DFT results

Li₂TlAsO₄ (I-42m) | HSE06 | calculated band gap 3.95 eV
Ag2TiCl6 (R-3) | HSE06 | calculated band gap 2.72 eV
Sr₂Ca₄GeO₈ (I4/mmm) | HSE06 | calculated band gap 3.68 eV
K2CdZnP2 (P-6m2) | r2SCAN | calculated band gap 0.59 eV
Zr₃Ir₂PdAl₃ (P-62m) | HSE06 | calculated band gap 0.00 eV
HfMoTi₂N₄ (Pmmm), lattice parameters set to HfZrTi₂N₄ values | HSE06 | calculated band gap 0.00 eV
Ga₂Al₄N₃As₃ (Cm) | r2SCAN | calculated band gap 0.00 eV
Cu₂Al (C2/m), lattice parameters set to Ag₂Al values | r²SCAN+SOC | calculated band gap 0.00 eV
SrLa₂Se₃ (P-3m1) | HSE06 | calculated band gap 0.00 eV
Ca₂LaTaO₆ (C2/m) | mBJ | calculated band gap 4.82 eV
zinc-blende CdS (F-43m), +2.25% shear strain between [001] and [110] | LDA | calculated band gap 0.81 eV [experiment: unstrained CdS (sphalerite, F-43m): band gap 2.42 eV (298 K)]
Cs2K2ZnP2 (R-3m), -0.75% biaxial strain in the (11-20) plane | HSE06 | calculated band gap 1.63 eV